DFT (LDA) gives Se_N (site 6 of 6) in In2GaAl3N6 in P3m1 (1 out of 18) (remark: doubtful: it includes the strain energy of another functional's geometry) an energy of substitution of 3.10 eV.

PBE+D3(BJ) predicts that B2NAs(0 1 0) surface in C2/m (3.9 Å thick) has an electron work function of 4.65 eV.